Calculated properties

Cl solute at the Ir Σ5(310)[001] STGB (fcc) (substitutional (Ir replaced), solute loading 4.28 atoms per nm²) was studied in DFT-r2SCAN (remark: the solute changed the boundary's structure), where its minimum Cl-Ir internuclear distance equals 2.52 angstrom, its Bader charge of the Cl solute equals -0.35 e and its grain boundary expansion relative to the clean boundary, measured along the boundary normal equals 0.20 angstrom.